Calculated properties

At the rev-vdW-DF2 level, H2 adsorbed on Rh(211) precovered with 2.2 (EtCp) per nm² (1.78 nm² cell) (remark: this method missed its lab check on clean surfaces; it may split as it lands; the search may have missed a lower arrangement of the layer; the clean surface's cell may differ in width; it binds differently on the clean surface) shows a ΔΔE_ads vs. clean surface (positive = weaker binding) of 0.47 eV.

At the rev-vdW-DF2 level, an ordered monolayer of the carboxylic acid C12H22O2 (R-COOH → RCOO* + H*, R = undec-10-enyl, H* on a surface anion) on clean rutile SnO<sub>2</sub> (110) surface (coverage 3.11 molecules nm⁻², 2 per surface cell) (remark: this kind of calculation missed its lab check; sensitive to the slab's thickness; such tilts were far too large) shows an average chain tilt angle with respect to the surface normal of 55.5 °.

At the HSE06 hybrid DFT level, an O vacancy with added F near the interface of Al2SiO5 on GaN(0001) (0.8 Å into the amorphous Al2SiO5 from interface 1, the Ga face, (0001), of GaN against Al2SiO5) (remark: one site in one model; a lower structure may be missing; not checked against measurements) shows a passivation energy ΔE<sub>pass</sub> w.r.t. molecular F<sub>2</sub> at E<sub>F</sub> − E<sub>VBM</sub> = E<sub>g</sub>/2 in GaN (< 0 if exothermic) of -4.47 eV and a passivation energy using HF, liberating 1/2 H<sub>2</sub>, negative when exothermic, with E<sub>F</sub> at gap centre of GaN of -1.56 eV.

At the rev-vdW-DF2 level, the band of the C-H stretch of CH3 bonded to N (the 2nd highest in wavenumber of 3 such; one mode per cell) at the reacting site after the step Ti(NMe2)4 → Ti(NMe2)3* + NMe2* on Ru(0001), with a quarter layer of O in hcp hollows (2×2) (1.0 nm² surface cell) (remark: not checked against measurements; the product may have lower forms) shows an infrared intensity per cell for polarization perpendicular to the surface of 1.7 km/mol.